r2SCAN predicts that sigma-9 (114)[1-10] symmetric tilt grain boundary in bcc Mo containing Bi (solute on the Mo site 1.5 Å away from the interface plane, boundary area of 0.84 nm² per solute atom) (remark: this method missed its lab check) has a segregation energy relative to a substitutional site in bulk Mo (negative = favorable segregation) of -0.71 eV.

r2SCAN predicts that Ga at the Mo(001)/TiN(001) coincidence interface (Mo replaced by a solute atom 1.6 Å from the interface, coverage one solute per 0.79 nm², 8 and 9 surface cells matched, relative rotation 45°, TiN strained -0.7% and -0.7%) (remark: not checked against measurements; an idealized interface, with no sites tried inside the TiN) has a segregation energy relative to a substitutional site in bulk Mo (negative = favorable segregation) of -0.76 eV.